Formula	Symmetry	Case	Method	DOS near E<sub>F</sub> (about ±0.4 eV) [states/eV per atom]
tetragonal MgNbZn<sub>2</sub>	P4/mmm	neutral Zn-site vacancy (VZn), 32 atoms per supercell	optPBE-vdW	0.386
hexagonal HfNi<sub>6</sub>Si<sub>4</sub>	P-6m2	neutral H in an interstitial position (H<sub>i</sub>), 33 atoms per supercell	HSE06	0.323